Simulation summary

DFT (LDA) gives Al$_{2}$NiRu$_{2}$Nb (Amm2) a density of states within about 0.2 eV of the Fermi energy of 0.632 states/eV per atom.

DFT-HSE06 predicts that ordered Sb$_{2}$Se$_{0.5}$Te$_{2.5}$ (Imm2) has a density of states within about 0.4 eV of the Fermi energy of 0.521 states/eV per atom.

DFT-HSE06 predicts that substitutional arsenic on the tellurium site in Ag$_{2}$TeI$_{4}$ (I4/m) (1 of 4 replaced) has a theoretical max. energy gap near E$_{F}$ of 1.698 eV, a theoretical E$_{LUMO}$ − E$_{HOMO}$ of 1.698 eV, a total magnetization of the cell of 1 μB and a largest atomic spin magnetic moment of 0.424 μB.

DFT-r2SCAN predicts that Pt$_{5}$RhV$_{2}$ (Pbam) (remark: doubtful) has a density of states within about 0.4 eV of the Fermi energy of 0.918 states/eV per atom, a spin polarization P close to the Fermi level of 55.45 % and a largest atomic spin magnetic moment of 1.637 μB.